DFT results

Formula & Space group & Case & Functional & Work function [eV] & experiment \\
\hline
Ca$_{7}$Ge$_{3}$N$_{2}$ & I4/mmm & (1 0 3) face & r2SCAN & 2.5 & - \\
Ho$_{2}$In & P6$_{3}$/mmc & (10-10) face & r2SCAN & 3.2 & - \\
La$_{2}$Cu$_{2}$Ga & Immm & (0 1 0) face & r2SCAN & 3.5 & - \\
CuBe & Pm-3m & (1 1 0) face & r2SCAN & 5.1 & - \\
Mn$_{2}$Ge & P6$_{3}$/mmc & (11-20) face & r2SCAN & 4.3 & - \\
HfRhCu$_{2}$ & I4/mmm & (1 1 2) face & r2SCAN+rVV10 & 4.6 & - \\
MnAu & P4/mmm & (1 0 1) face & r2SCAN & 4.3 & - \\
rock-salt LaS & Fm-3m & (1 0 0) face & r2SCAN & 2.1 & LaS (phase not stated): work function 4.15 eV (1700 K, thermionic emission) \\
Ti$_{4}$VSi$_{3}$ & I4/mcm & (1 0 0) face & r2SCAN & 4.0 & - \\
YAu$_{4}$Si$_{2}$ & Cmmm & (1 5 0) face & r2SCAN & 4.4 & - \\
Y$_{2}$ReAl$_{3}$ & R-3m & (12-32) face & r2SCAN+rVV10 & 3.7 & - \\
MoZnAl$_{2}$ & I4/mmm & (1 0 0) face & r2SCAN & 4.4 & - \\
W2N & P63/mmc & (0001) surface & r2SCAN+rVV10 & 5.8 & - \\
Zr6CoGa2 & P-62m & (10-10) surface & r2SCAN & 3.7 & - \\
Mg7Pt2Au2 & I4/mmm & (110) surface & r2SCAN & 4.1 & - \\
Hf$_{4}$NiGe$_{4}$ & Pnma & (1 1 1) face, non-spin-polarized & PBEsol & 4.2 & - \\
YIrSi3 & I4mm & (100) surface & r2SCAN & 4.3 & - \\
Sc$_{2}$Ni$_{6}$Ge & C2/m & (1 1 1) face, non-spin-polarized & r2SCAN & 3.2 & - \\
VNi$_{6}$Ge & P4/mmm & (1 1 3) face, non-spin-polarized & r2SCAN & 4.9 & - \\
ZrGa & Cmcm & (1 1 1) face & r2SCAN & 4.3 & - \\
Hf$_{4}$C$_{3}$N & R-3m & (01-18) face & PBEsol & 3.4 & - \\
La$_{5}$Pb$_{2}$Sn$_{2}$ & Cmce & (0 0 1) face & r2SCAN+rVV10 & 2.6 & - \\
Cr$_{5}$B$_{3}$ & I4/mcm & (2 1 3) face, non-spin-polarized & r2SCAN & 4.7 & Cr5B3 (I4/mcm): work function 2.72 eV (extrapolated to 0 K from linear high-temperature dependence) \\
Y$_{6}$Co$_{2}$In & Immm & (0 1 0) face & r2SCAN & 2.8 & - \\
Sc$_{2}$Mn$_{3}$Ir & C2/m & (0 1 0) face & r2SCAN & 3.9 & - \\
SrPd$_{2}$Al$_{5}$ & Immm & (1 0 3) face & r2SCAN & 3.9 & - \\
Sc$_{2}$SbSe & Pmmn & (0 0 1) face & r2SCAN+rVV10 & 3.7 & - \\
ZrTiAs & Pnma & (1 1 2) face & r2SCAN+rVV10 & 3.7 & - \\
Pd$_{3}$B & Pnma & (0 1 0) face & RPBE & 4.2 & - \\
LiGdCu$_{2}$Sb$_{2}$ & P-3m1 & (0001) face & r2SCAN & 3.4 & - \\
Hf5Ge3 & P63/mcm & (10-12) surface & r2SCAN & 4.0 & - \\
ZrRhSi$_{2}$ & Pnma & (0 1 0) face & r2SCAN & 4.2 & - \\